Compound, Symmetry, Functional, Remark, Result
Er-Mn-Bi compound Er6MnBi2, P-62m, r2SCAN, 4f moments left out, largest local moment 3.65 μ_B; volume magnetization μ_0M 0.05 T; magnitude of the spin polarization at the Fermi level 14 %; min(E_non-FM) − E_FM 59 meV per magnetic atom
NbTe3 (niobium telluride), Cmcm, HSE06 with spin-orbit coupling, -, E_g(HSE06) − E_g(HSE06+SOC) 0.00 eV; HSE06 band gap without SOC 0.00 eV